Calculations on the gas-phase dissociation HfPh(OMe)3⁻ → HfPh(OMe)2 + OCH3⁻ with ωB97M-V//ωB97X-D3(BJ) (remark: not checked against measurements; the ion is at best metastable) yield a reaction energy for dissociation at 0 K of 3.42 eV.
Calculations on the gas-phase dissociation Rh(OAc)3⁻ → Rh(OAc)2 + OAc⁻ with ωB97M-V//ωB97X-D3(BJ) (remark: not checked against measurements) yield a reaction energy for dissociation at 0 K of 1.81 eV.
With ωB97M-V//ωB97X-D3(BJ), we obtain for the gas-phase dissociation SnCl3(dmae)⁺ (rearranged) → SnCl3 + dmae⁺ (rearranged) (dmae: 2-dimethylaminoethoxo) (remark: not checked against measurements) a reaction energy for dissociation at 0 K of 0.31 eV.
Calculations on the gas-phase dissociation CH2NMe2⁻ → MeN=CH2 + CH3⁻ (parent molecule: dimethylaminomethyl radical) with ωB97M-V//ωB97X-D3(BJ) (remark: not checked against measurements; the ion is at best metastable) yield a reaction energy for dissociation at 0 K of 0.49 eV.
Calculations on the gas-phase unimolecular decomposition of the SnH2(OH)2 cation to SnH(OH)2 + H⁺ with ωB97M-V//ωB97X-D3(BJ) (remark: not checked against measurements) yield a reaction energy for dissociation at 0 K of 6.38 eV.
Calculations on the gas-phase dissociation AsCl2Br⁻ → AsCl2⁻ + Br with ωB97M-V//ωB97X-D3(BJ) (remark: not checked against measurements; a ground state's spin is unsure) yield a reaction energy for dissociation at 0 K of 2.60 eV.
With ωB97M-V//ωB97X-D3(BJ), we obtain for the gas-phase dissociation GeMe(OH)⁺ → Ge(OH) + CH3⁺ (remark: not checked against measurements) a reaction energy for dissociation at 0 K of 4.08 eV.
Calculations on SeO<sub>2</sub>⁻ formation by gas-phase elimination of atomic Cl from SeO<sub>2</sub>Cl⁻ with ωB97M-V//ωB97X-D3(BJ) (remark: not checked against measurements) yield a reaction energy for dissociation at 0 K of 3.19 eV.